Compound	System	Functional	Remark	V_O filling energy per ½Cl₂ (charge 0 vacant, +1 occupied, εF at the CBM, negative if energy is released) [eV]	V_O filling energy per ½Cl₂ (charge +2 vacant, +1 occupied, εF at the CBM, negative if energy is released) [eV]
chlorine-on-oxygen substitutional defect in amorphous indium-gallium-zinc oxide (In:Ga:Zn molar ratio of 2:3:1)	fourfold oxygen site, bonds of 1.88 and 2.02 Å to Ga, 2.12 Å to Zn and 2.22 Å to In before defect formation	HSE06 (relaxed in HSE06)	a learned potential made the glass; not checked against measurements; one site in one model; includes a lasting rearrangement of the glass	-1.79	-1.48